PET-OMat-S (machine-learned potential) gives Hf6C5 [C2/m, no. 12] a volume per atom of 13.7 Å³ per atom.
DFT-PBEsol gives Cu3Au3Sn2 [Amm2] a formation energy per atom of -0.03 eV per atom.
DFT-r2SCAN gives TiWSiGe [Pmm2] a formation energy per atom of -0.16 eV per atom.
DFT-PBEsol gives Ti2N2S [Cmc21, no. 36] a density of 2.932 g/cm3, an avg. NN distance r_NN of 1.968 Å, a cell parameter a of 11.30 Å, a cell parameter along the b axis of 5.900 Å, a lattice constant c of 5.296 Å and an average of the 2 shortest interatomic distances from the S site of 2.279 Å.
PBE+D3(BJ) predicts that P2Te3 [Pnma, no. 62] ((100) plane strained biaxially by -3%) has an elastic strain energy of 14.16 meV per atom and a mean in-plane stress (negative in compression) of -2.904 GPa.
PET-OMat-S (machine-learned potential) gives IrCoSi2 [P4/mmm, no. 123] (remark: doubtful: it relaxed to a cell whose proportions differ from the given one's by over 8%) a c44 of 40.50 GPa and a Poisson's ratio (Voigt–Reuss–Hill average) of 0.395.
DFT-PBEsol predicts that Ba2RuPbO6 [P4/mmm, no. 123] (remark: doubtful) has a DOS within ~0.2 eV of E_F of 0.210 states/eV per atom and a degree of spin polarisation around E_F of -38.04 %.
MS2 gives ZrCrN2 [P-6m2] (on the lattice of ZrWN2) a net magnetization of 0.74 μ_B/atom.
AM05 predicts that Zr2Nb3N5 [I4/mmm, no. 139] (remark: doubtful: it includes the strain energy of another functional's geometry) has a formation energy per atom of -1.61 eV per atom.
DFT (LDA) gives rutile GeO2 [P42/mnm] (+1% uniaxial strain along [001]) (remark: without LO-TO splitting) an ω_max(Γ) of 849 cm^-1. Measurements on unstrained GeO2 (rutile, P42/mnm) find a highest zone-centre phonon of 870 cm⁻¹ (B2g Raman).
PBEsol+D3 predicts that a 2D sheet of GeSnI4 (+0.75% in-plane biaxial strain) (remark: doubtful) has a directionally averaged hole effective mass (harmonic mean) of 1.171 m_e.
MACE-MPA-0 (machine-learned potential) gives a sheet of GaSe a mean 2D Young's modulus of 63.66 N/m.